DFT results

monoclinic O3Si2Te (C2, #5) by PBE -> density 3.203 g/cm³, average nearest-neighbor distance ⟨dNN⟩ 1.781 Å, a-axis lattice constant 8.953 Å, cell length b 4.983 Å, c-axis length 6.032 Å, conventional unit cell angle β 116.7 deg
tetragonal ordered Sr0.5Ca0.5HfO3 (P4/mmm, #123) by PBEsol -> density 7.075 g/cm³, average nearest-neighbor distance ⟨dNN⟩ 2.206 Å, a-axis lattice constant 4.085 Å, c-axis length 8.168 Å, average distance from the Hf site to its 6 nearest neighbors 2.042 Å
gamma-TiAl (P4/mmm) by PBE -> density 3.831 g/cm³, average nearest-neighbor distance ⟨dNN⟩ 2.824 Å, a-axis lattice constant 2.824 Å, c-axis length 4.069 Å, average distance from the Ti site to its 12 nearest neighbors 2.842 Å [lab value: TiAl (tetragonal P4/mmm): a = 2.831, c = 4.067 Å (phase in multiphase Ta-doped Ti-Al alloy, XRD Rietveld refinement); TiAl (γ, tetragonal, P4/mmm): density = 3.84 g/cm³]
orthorhombic ordered Au2Sn0.5Si0.5Sb2 (Amm2, #38) by PBEsol -> density 10.08 g/cm³, average nearest-neighbor distance ⟨dNN⟩ 2.631 Å, a-axis lattice constant 11.97 Å, cell length b 3.105 Å, c-axis length 12.60 Å, average distance from the Sn site to its 9 nearest neighbors 3.024 Å
tetragonal AlBiKO6Ta (P4mm, #99) by PBE -> density 7.460 g/cm³, average nearest-neighbor distance ⟨dNN⟩ 2.082 Å, a-axis lattice constant 3.962 Å, c-axis length 7.828 Å, average distance from the Bi site to its 4 nearest neighbors 2.414 Å
NdNiO3 (Pm-3m) by PBE -> density 7.665 g/cm³, average nearest-neighbor distance ⟨dNN⟩ 2.051 Å, a-axis lattice constant 3.788 Å, average distance from the Ni site to its 6 nearest neighbors 1.894 Å
C40 vanadium disilicide (P6422, #181) by PBE -> density 4.642 g/cm³, average nearest-neighbor distance ⟨dNN⟩ 2.489 Å, a-axis lattice constant 4.567 Å, c-axis length 6.363 Å, shortest distance between vanadium and a neighbouring atom 2.506 Å [lab value: density = 4.71 g/cm³ (C40, calculated from X-ray cell), a = 4.573, c = 6.374 Å (C40, single crystal, single-crystal X-ray diffraction)]
orthorhombic CrN2Ta (Imm2, #44) by r2SCAN -> density 11.35 g/cm³, average nearest-neighbor distance ⟨dNN⟩ 2.116 Å, a-axis lattice constant 2.881 Å, cell length b 5.464 Å, c-axis length 4.851 Å, average distance from the Cr site to its 6 nearest neighbors 2.135 Å